Compound, Symmetry, Case, Theory, Remark, Result
bare (010) face of beta-Ga₂O₃, -, "surface Ga atom (bonded to H and 3 O; 0.2 Å below the adsorbate-free surface's top heavy atom) beside reacted B2H6 (split into B2H5 (on O) and H (on Ga)), coverage 0.73 per nm²", r2SCAN ΔSCF on r2SCAN+rVV10 geometries, "its lab check passed, but had no case like this; the surface is metastable, as it has a lower form; its calibration, in a metal, may not carry over; other products may be lower", "Ga 2p3/2 BE (vs. E_vac of the adsorbate-free surface, one-point calibration to experiment) 1122.71 eV"
adsorbate-free α-Al₂O₃(0001), -, "reaction AlCl3(N2H4)2* + 3 H* (on O) → Al vacancy holding 3 H + AlCl3(N2H4)2(g) at a top Al atom (originally bonded to 3 O), 1.37 nm² cell", HSE06-D3(BJ)//r2SCAN+rVV10, not checked against measurements; a state may be metastable, energy to desorb the etch product 4.19 eV
V_O in a-In-W-Zn-O (In:W:Zn = 3:1:2), -, mean over sites, HSE06 hybrid DFT, "a learned potential made the glass; probably too shallow; leaves out levels buried in the valence band, so may be too shallow; some of its traps are shallow in r2SCAN, and may ionise in a larger cell", "occupied Kohn–Sham defect level relative to the CBM, q = 0 -1.69 eV"
amorphous InGaZnO_x (In/Ga/Zn molar ratio 3/2/1), -, "O atom (bonded to 2 In and 1 Zn; 3.61 Å from the defect) at an O vacancy (charge +2; the missing O was bonded to 1 In, 2 Ga and 1 Zn; nearest metals In at 2.3 Å, Ga at 2.3 Å, Ga at 2.4 Å, Zn at 2.9 Å and Ga at 3.0 Å)", r2SCAN meta-GGA, such values missed their lab check; a learned potential made the glass, ¹⁷O quadrupole coupling constant (C_Q) 3.65 MHz; electric-field-gradient (EFG) asymmetry η 0.70
(001) facet of monoclinic HfO₂ hydroxylated to 7.6 bridging OH sites per nm², -, "band of the Hf-O stretch of OH bonded to three Hf (the lower in wavenumber of 2 such; one mode per cell) at the reacting site before the step O-H* + O-HfCl3* → (O)2HfCl2* + HCl (earlier: HfCl4 binds at O-H and loses Cl as HCl; one surface proton had also moved), 1.1 nm² cell", r2SCAN+rVV10, "such values missed their lab check in r2SCAN+rVV10; less sure, as it couples to atoms that were held", harmonic frequency 413 cm-1; harmonic frequency of the deuterated isotopologue (D replacing H) 384 cm-1
diamond-cubic germanium, -, "substitutional Ir, neutral, 1 unpaired electron", HSE06 hybrid DFT, "from a small supercell, whose images affect the defect strongly", d_Ir–Ge (4 nearest Ge) 2.38 Å; Ir–Ge stretching force constant for the 4 nearest Ge neighbors 10.1 eV/Å²
amorphous In-Zn oxide (In:Zn = 1:2), -, "O atom (bonded to 1 In and 2 Zn; 3.49 Å from the defect) at an O vacancy (charge +2; the missing O was bonded to 2 In and 2 Zn; nearest metals Zn at 2.2 Å, Zn at 2.7 Å, In at 2.8 Å, In at 3.0 Å and Zn at 3.1 Å)", r2SCAN meta-GGA, such values missed their lab check; a learned potential made the glass, ¹⁷O quadrupole coupling constant (C_Q) 2.79 MHz; electric-field-gradient (EFG) asymmetry η 0.43
amorphous Ga-Zn oxide (Ga:Zn = 2:1), -, "Zn atom (bonded to 4 O; 3.25 Å from the defect) at an O vacancy (charge 0; the missing O was bonded to 3 Ga; nearest metals Ga at 1.4 Å, Ga at 1.9 Å, Ga at 2.7 Å, Zn at 3.2 Å and Ga at 3.5 Å)", LAK on r2SCAN geometries, such values missed their lab check; a learned potential made the glass, C_Q(⁶⁷Zn) 13.1 MHz
α-cristobalite SiO2(101) with 4.9 single silanols per nm², -, "reaction O-SiCl3* + H2 → O-SiHCl2* + HCl (co-reactant's ligand exchange; following O-H* + SiCl4 → O-SiCl3* + HCl; the grafted Si is bonded to one O of the surface), 1.63 nm² cell", HSE06-D3(BJ)//r2SCAN+rVV10, -, "slab ε_LUMO referenced to the vacuum level (after the step, any evolved gas removed) -1.29 eV"
gaseous InMe3(NHMe2), -, name: (dimethylamine)trimethylindium, CCSD(T)//ωB97X-D3(BJ), not checked against measurements, vertical ionization potential 8.43 eV; adiabatic IE 7.43 eV
loss of N(CH3)2 from Al(N(CH3)2)2(EtCp)* to give Al(N(CH3)2)(EtCp)* and N(CH3)2* on the mixed Al/Ir termination of IrAl(110), -, -, harmonic transition-state theory on optB88-vdW//rev-vdW-DF2, "the same calculation in rev-vdW-DF2 missed its lab check on barriers; an adsorbate's ring lies on the surface, and has nearly left its metal", "lg(k_fwd/s⁻¹) at 200 °C 1.7; lg(k_fwd/s⁻¹) at 300 °C 3.7; lg(k_fwd/s⁻¹) at 400 °C 5.1; log10 of the reverse rate constant in s⁻¹ at 300 °C, per site at unit coverages 3.2"
CF₂ on GaN(101̄0) with every top Ga capped by one OH and every top N capped by one H, -, "coverage 1.01 per nm², reacted: CHOF2 (with OH from the surface, on Ga)", HSE06-D3//r2SCAN+rVV10, not checked against measurements; other products may be lower, reactive adsorption energy relative to the gas-phase molecule (negative = exothermic) -2.22 eV
gaseous CF2=CH, -, "name: 2,2-difluorovinyl radical", G0W0@ωB97X-D3(BJ)//ωB97X-D3(BJ), not checked against measurements, "electron binding energy of occupied level 1, numbered downward from the highest with degenerate levels taken together 10.7 eV; electron binding energy of occupied level 2, numbered downward from the highest with degenerate levels taken together 11.2 eV; electron binding energy of occupied level 3, numbered downward from the highest with degenerate levels taken together 11.4 eV; electron binding energy of occupied level 4, numbered downward from the highest with degenerate levels taken together 15.9 eV; electron binding energy of occupied level 5, numbered downward from the highest with degenerate levels taken together 16.3 eV; electron binding energy of occupied level 6, numbered downward from the highest with degenerate levels taken together 16.4 eV"
Ir(C2H4)2Cp adsorbed on Ir(111) precovered with 1.9 (Cp) per nm², -, 1.61 nm² cell, RPBE//rev-vdW-DF2, the same calculation in rev-vdW-DF2 missed its lab check on clean surfaces; the layer has a lower arrangement that the search missed, formation energy (against Ir(C2H4)2Cp(g)) 0.43 eV
Al3 Hf1, "I4/mmm, no. 139", "unsupported Ø 1.28 nm nanowire with [110] axial orientation, made, D022 structure, 42 atoms per repeat, as Al31Hf11, 300 K, current along the wire", r2SCAN meta-GGA, not checked against measurements, Sharvin conductance at a Fermi-level offset of -0.2 eV 5.67 G₀; Sharvin conductance at a Fermi-level offset of -0.1 eV 5.20 G₀; Sharvin conductance at a Fermi-level offset of +0.1 eV 6.08 G₀; Sharvin conductance at a Fermi-level offset of +0.2 eV 6.89 G₀
bare Ni(111) surface, -, "ordered monolayer of the carboxylic acid C13H23F3O2 (R-COOH → RCOO* + ½ H2, R = 12,12,12-trifluorododecyl), 4.81 molecules per nm², 1 per cell", optB88-vdW on rev-vdW-DF2 geometries, not checked against measurements; noisy by about 0.05 eV, work function of the surface without the monolayer 5.39 eV